When As1 Nb3 P3 Ta1 (#8) is calculated with GGA-PBEsol, the longitudinal speed of sound in a polycrystal is 6.550 km/s, the transverse speed of sound in a polycrystal is 3.723 km/s and the elastic Debye temperature is 489.9 K.